{"compound": "4H-silicon carbide", "space_group": "#186", "system": "substitutional Cu on the Si site (Cu_Si), 4H polytype, charge +1, spin 1, on the hexagonal site of Si, about C1 symmetry, nucleus: Cu with 4 C at 2.00 to 2.02 Å, part of the defect, 2.01 Å from the atom with the most spin", "method": "DD-PBE0 on HSE06 geometries", "remark": "not checked against measurements", "CQ(⁶³Cu) [MHz]": -39.0}
{"compound": "hydroxylated α-cristobalite SiO2(101) (single silanols, 4.9 OH/nm²)", "system": "band of the Si-H stretch of SiH2 bonded to two O (2 modes per cell) at the reacting site after the step O-SiH2I* + H2O → O-SiH2(OH)* + HI (earlier: SiH2I2 binds at O-H and loses I as HI), cell area 1.6 nm²", "method": "r2SCAN+rVV10", "remark": "such values missed their lab check in r2SCAN+rVV10; the product may have lower forms", "ω_harm (intensity-weighted mean) [1/cm]": 2255, "anharmonic frequency (Morse estimate) [1/cm]": 2178, "harmonic frequency ω of the deuterated analog (D for H) [1/cm]": 1622}
{"compound": "gas-phase reaction cyclo[CH(SiH3)CHCHCHCH] → CpH + SiH2", "method": "optB88-vdW//PBE0-D3(BJ)", "remark": "not checked against measurements", "ΔH_rxn at 298 K [kJ mol⁻¹]": 240.1}
{"compound": "hydroxylated monoclinic ZrO2(-111) surface (4.5 bridging OH/nm²)", "system": "surface O atom (bonded to 3 Zr, and to Mo of the adsorbate; 1.1 Å below the adsorbate-free surface's top heavy atom) beside the adsorbed product of the step O-H* + MoO2Cl2 → O-MoO2Cl* + HCl, surface concentration Γ = 0.75 nm⁻²", "method": "HSE06 ΔSCF on r2SCAN+rVV10 geometries", "remark": "its lab check passed, but had no case like this; the product may have lower forms", "O 1s binding energy (referenced to the vacuum level of the adsorbate-free surface, calibrated to one measured line) [eV]": 534.73, "binding energy offset of the oxygen 1s photoemission peak from the substrate's own peak [eV]": 0.10}
{"compound": "a single Mo adatom on W(110) with Cu in a quarter of its top layer", "method": "r2SCAN+rVV10", "remark": "not checked against measurements; the added element's arrangement is assumed", "lowest hopping diffusion barrier [eV]": 0.968, "Ea for exchange with a surface atom [eV]": 1.115}
{"compound": "gas-phase dissociative electron attachment e⁻ + MoOCl(OEt) → MoOCl + OEt⁻", "method": "PBE0-D3(BJ)//ωB97X-D3(BJ)", "remark": "not checked against measurements", "thermochemical threshold at 0 K [eV]": 2.51}
{"compound": "amorphous InGaZnO4 with 6.9 OH per nm²", "system": "Cl atom (bonded to B) of intact adsorbed BCl3, coverage 0.86 per nm²", "method": "PBEsol ΔSCF on r2SCAN+rVV10 geometries", "remark": "its lab check passed, but had no case like this; one small patch, and a learned potential made the glass; the surface is metastable, as it has a lower form; a bond of the surface opens", "Cl 2p3/2 binding energy (referenced to the vacuum level of the adsorbate-free surface, calibrated to one measured line) [eV]": 204.01}
{"compound": "gaseous TiEtCl", "system": "name: chloro(ethyl)titanium", "method": "PBE0-D3(BJ)//ωB97X-D3(BJ)", "remark": "not checked against measurements", "AIE [eV]": 6.78, "vertical first electron affinity [eV]": 0.48}
{"compound": "pristine Ru(0001)", "system": "reaction [C5H6O2]H* + AlMe2(OiPr) → [C5H6O2]AlMe(OiPr)* + CH4 (AlMe2(OiPr) = isopropoxodimethylaluminium) at a full inhibitor layer of acetylacetone (enol) (bound by Hacac → C5H7O2* + ½ H2; 2.5 per nm²), 1.57 nm² supercell", "method": "r2SCAN+rVV10", "QTAIM charge of the reacting O atom at the transition state [e]": -1.30, "QTAIM charge of the reacting H atom at the transition state [e]": 0.49, "QTAIM charge of the reacting Al atom at the transition state [e]": 2.48, "QTAIM charge of the reacting C atom at the transition state [e]": -0.67}
{"compound": "MoO2Cl2 on the bare p(2×2)-reconstructed Si(100) surface with buckled dimers", "system": "coverage 0.85 per nm², reacted: split into MoO2Cl (on Si) and Cl (on Si), 1 Mo-Cl bond opened", "method": "rev-vdW-DF2//r2SCAN+rVV10", "remark": "the same calculation in r2SCAN+rVV10 missed its lab check; other products may be lower", "adsorption energy with surface reaction, referenced to the gas-phase molecule (exothermic negative) [eV]": -3.34}
{"compound": "reaction Al(N(CH3)2)2(CH3)* → Al(N(CH3)2)(CH3)* + N(CH3)2* on Al-terminated Al3Ta(110)", "method": "r2SCAN+rVV10//rev-vdW-DF2", "remark": "this method puts whole depositions too far uphill", "energy of reaction with all species adsorbed separately [eV]": 0.35}
{"compound": "CHNH2* dissociation into CNH2* + H* on ScSi(010) (Sc/Si termination, c < a < b setting)", "method": "rev-vdW-DF2", "remark": "the program warned about an electronic state", "dTS(C-H), breaking bond [angstrom]": 1.63, "magnitude of the TS imaginary frequency with the slab atoms held fixed [1/cm]": 1041, "transition-state net Bader charge of the adsorbate [e]": -1.79, "change in forward activation energy on including zero-point energy [eV]": -0.17}
{"compound": "monoclinic HfO2", "space_group": "P21/c", "system": "Br on O's site, on the O site with 3 Hf neighbours at a mean 2.08 Å, net spin 0 μB at charge +1 and 1 μB at charge 0", "method": "DD-r2SCAN", "remark": "such values missed their lab check", "E_rel (q = +1, from the q = 0 geometry) [eV]": 1.06, "Huang–Rhys factor for lattice relaxation after the charge-state change 0 → +1, evaluated in charge state +1": 28, "energy of the effective phonon mode at charge +1, 1D configuration coordinate for the +1/0 transition [meV]": 32, "energy of the effective phonon mode at charge 0, 1D configuration coordinate for the +1/0 transition [meV]": 29}
{"compound": "an adlayer of MoCp on Si-terminated hexagonal MoSi2(10-11)", "system": "1.07 nm² cell", "method": "RPBE//rev-vdW-DF2", "remark": "not checked against measurements", "average formation energy per adsorbate at a coverage of 0.9 nm⁻², relative to bulk Mo and gas-phase CH4 and H2 [eV]": 5.43, "average formation energy per adsorbate at a coverage of 1.9 nm⁻², relative to bulk Mo and gas-phase CH4 and H2 [eV]": 5.61, "average formation energy per adsorbate at a coverage of 2.8 nm⁻², relative to bulk Mo and gas-phase CH4 and H2 [eV]": 5.81}
{"compound": "diamond-cubic Ge", "space_group": "Fd-3m", "system": "vacancy of Ge next to interstitial F, net spin 1 μB at charge 0 and 2 μB at charge -1", "method": "r²SCAN", "remark": "the spin is unsure; depends on the cell's size; such values missed their lab check", "E_rel (q = 0, from the q = -1 geometry) [eV]": 0.04, "Huang–Rhys factor for lattice relaxation after the charge-state change -1 → 0, evaluated in charge state 0": 4.3, "energy of the effective phonon mode at charge 0, 1D configuration coordinate for the 0/-1 transition [meV]": 9, "E_rel (q = -1, from the q = 0 geometry) [eV]": 0.05, "Huang–Rhys factor for lattice relaxation after the charge-state change 0 → -1, evaluated in charge state -1": 5.3, "energy of the effective phonon mode at charge -1, 1D configuration coordinate for the 0/-1 transition [meV]": 10}
{"compound": "HCOO on Cl/Mo(110) at an Cl precoverage of 5.3 atoms/nm²", "system": "surface cell area 1.12 nm²", "method": "r2SCAN+rVV10//rev-vdW-DF2", "remark": "the same calculation in rev-vdW-DF2 missed its lab check on clean surfaces; the layer rearranges into a higher form than its reference, and a lower one may exist", "formation energy taking H2O(g), CH4(g) and H2(g) as reference states [eV]": 0.33, "shift in adsorption energy vs. the clean surface (positive if weaker) [eV]": 0.43}
{"compound": "gaseous MnO2F⁻", "system": "quartet, anion of: fluorodioxomanganese", "method": "ωB97M-V//ωB97X-D3(BJ)", "remark": "a ground state's spin is unsure", "doublet-state electronic energy with respect to the quartet state [eV]": 0.31}
{"compound": "gas-phase ion-pair formation e⁻ + GaF3(py) → GaF3⁻ + pyridine⁺ + e⁻", "system": "py: pyridine", "method": "r2SCAN-D4//ωB97X-D3(BJ)", "remark": "not checked against measurements", "thermochemical threshold at 0 K [eV]": 8.65}
{"compound": "ScAl7N8", "space_group": "Cm", "system": "As on Al's site, an ordered alloy, on the 2a site with 4 N neighbours at a mean 1.91 Å", "method": "r2SCAN with HSE06 band edges", "E_ZPL (hole capture, initial charge 0) [eV]": 2.78, "lattice relaxation energy for hole capture by the 0 charge state [eV]": 0.78, "mean energy of the phonons coupled to hole capture by a centre of charge 0 [meV]": 69, "lower limit on the Huang–Rhys factor for hole capture by a center of charge 0": 11.3, "classical hole capture barrier (q = 0) [eV]": 1.29, "emission FWHM at 300 K for hole capture in charge state 0 [eV]": 0.58}
{"compound": "TiN (100), bare", "system": "reaction RuCp2 → C10H9Ru* + H* (by C-H scission, with the H going to the surface's N; RuCp2 = bis(cyclopentadienyl)ruthenium) at a full inhibitor layer of aniline (bound by aniline → C6H6N* + ½ H2; 4.5 per nm²), less one molecule per cell,, 1.78 nm² supercell", "method": "optB88-vdW//r2SCAN+rVV10", "remark": "not checked against measurements", "TS energy relative to separated reactants [eV]": 1.09, "activation energy from the adsorbed state [eV]": 2.60, "change in transition-state energy on inhibition, inhibited minus uninhibited, most favourable site on each surface [eV]": 0.79, "ΔEr for forming the adsorbed products from the non-interacting reactants [eV]": 0.95}
{"compound": "P21/c ZrO2 with 3.12% of the cations replaced by Ba, charge-balanced by O vacancies at 1.56% site concentration", "system": "Zr31BaO63 SQS supercell, one configuration, matched to the polar phase's (001) plane at -3% biaxial strain, own lowest-energy orientation", "method": "GGA-PBEsol", "remark": "not checked against measurements", "energy difference from the polar Pca2_1 film, E − E_film(Pca2_1) [meV per formula unit]": -26.5}
{"compound": "Ta(NH3)Cl4 adsorbed on the N-terminated (10-11) surface of ε-TaN", "method": "rev-vdW-DF2", "remark": "some starts fell apart, so it may be short-lived", "net charge of the adsorbed species by Bader analysis [e]": -0.71, "change in work function due to adsorption of one adsorbate per 1.12 nm² [eV]": -0.64, "highest-frequency harmonic mode of the adsorbate [1/cm]": 3449}
{"compound": "Si(001)–SiO2 interface", "system": "Si atom (bonded to 1 O at 1.64 Å and 3 Si at 2.31 to 2.33 Å; 2.2 Å into the Si from the interface) in a stack", "method": "PBEsol ΔSCF on HSE06 geometries", "remark": "atoms' shifts narrowly missed their lab check; one small model of the interface; the frozen core made Si's shifts 12% too large in test molecules", "core-level shift (CLS) of Si 2p from its mean binding energy at interior sites of the silicon layer [eV]": 0.43, "Si 2p binding-energy shift in the initial-state approximation, referenced to the mean line inside the silicon [eV]": 0.08, "electronic relaxation contribution to the Si 2p BE shift from the average over interior atoms of the silicon layer [eV]": 0.35}
{"compound": "fcc platinum", "system": "C interstitial migration, path: the lowest for long-range travel", "method": "RPBE", "migration barrier [eV]": 1.04}